| Compound | Space group | Case | Method | Density of states within about 0.4 eV of the Fermi level [states/eV per atom] |
|---|---|---|---|---|
| Pd7Cu2 | P-31m | Zn substituting for Cu, 25% Zn | AM05 | 1.212 |
| NiAs-type SnCu | - | Sn-site Ga, 1 out of 16 | r²SCAN | 0.278 |